Simulation summary

formula, space group, system, method, result
HfSSe, No. 160, "uniaxially strained by +2.4% along [1-100], zero transverse strain", r2SCAN+D3(BJ), avg. NN distance r_NN 2.604 Å; minimum first-shell distance around Hf 2.561 Å; maximum distance from Hf to its first-shell neighbors 2.711 Å
ZrTaC2, No. 166, "uniaxially strained by +2.4% along [0001], zero transverse strain", GGA-PBEsol, avg. NN distance r_NN 2.269 Å; minimum first-shell distance around Zr 2.337 Å; maximum distance from Zr to its first-shell neighbors 2.337 Å
PtSe2, No. 164, at the lattice parameters of PtS2, PBE+D3(BJ), avg. NN distance r_NN 2.465 Å; mean bond length between the Se site and its 3 nearest neighbours 2.465 Å
FeRhO4, -, sheet, GGA-PBEsol, avg. NN distance r_NN 1.899 Å; geometric thickness (center to center of the outermost atoms) 1.908 Å; cell length a 2.927 Å; b 5.106 Å; mean bond length between the Rh site and its 6 nearest neighbours 1.991 Å
InGaAlN3, No. 8, +3.38% [001]/[010] shear strain, GGA-PBE, avg. NN distance r_NN 1.955 Å; minimum first-shell distance around In 2.106 Å; maximum distance from In to its first-shell neighbors 2.176 Å
SbI2, -, sheet, GGA-PBEsol, avg. NN distance r_NN 3.270 Å; geometric thickness (center to center of the outermost atoms) 3.898 Å; cell length a 3.714 Å; mean bond length between the Sb site and its 8 nearest neighbours 3.270 Å
YAlSe3, R32, "-3% biaxial strain in the (0001) plane, other dimensions held", GGA-PBEsol, avg. NN distance r_NN 2.570 Å; minimum first-shell distance around Al 2.521 Å; maximum distance from Al to its first-shell neighbors 2.568 Å
CuGaSi2O6, No. 15, at the lattice parameters of CuAlSi2O6, GGA-PBEsol, avg. NN distance r_NN 1.665 Å; mean bond length between the Ga site and its 4 nearest neighbours 1.836 Å
AsGa2AlP4, P-4m2, on the lattice of InGa2AlP4, GGA-PBEsol, avg. NN distance r_NN 2.389 Å; mean bond length between the As site and its 4 nearest neighbours 2.503 Å
η-Cu2In, No. 194, at the lattice parameters of Ni2In, GGA-PBE, avg. NN distance r_NN 2.534 Å; avg. 1NN shell distance (Cu site) 2.744 Å
HfZr2SiO8, No. 25, at the lattice parameters of HfZr2TiO8, GGA-PBE, avg. NN distance r_NN 2.013 Å; mean bond length between the Si site and its 4 nearest neighbours 1.953 Å
ScTaO4, I-4m2, "+3% uniaxial strain along [100], other dimensions held", r²SCAN, avg. NN distance r_NN 2.002 Å; minimum first-shell distance around Ta 1.958 Å; maximum distance from Ta to its first-shell neighbors 2.048 Å
α-Mg3Sb2, -, "+1% biaxial strain parallel to (11-20), zero out-of-plane strain", r²SCAN, avg. NN distance r_NN 2.892 Å; minimum first-shell distance around Sb 2.833 Å; maximum distance from Sb to its first-shell neighbors 3.153 Å
MoSSe, -, "sheet, in-plane uniaxial ε = +1.6%, ⊥ shortest lattice translation, other dimensions kept constant", LDA, avg. NN distance r_NN 2.426 Å; geometric thickness (center to center of the outermost atoms) 3.198 Å; minimum first-shell distance around Se 2.502 Å; maximum distance from Se to its first-shell neighbors 2.512 Å
GeSb2Se2Te2, -, "sheet, +1.5% uniaxial strain along a shortest lattice vector, other dimensions held", rVV10, avg. NN distance r_NN 2.904 Å; geometric thickness (center to center of the outermost atoms) 10.95 Å; minimum first-shell distance around Se 2.691 Å; maximum distance from Se to its first-shell neighbors 2.876 Å
CoO, I-4m2, +1.2% shear strain between [110] and [001], GGA-PBE, avg. NN distance r_NN 1.948 Å; minimum first-shell distance around Co 1.948 Å; maximum distance from Co to its first-shell neighbors 1.952 Å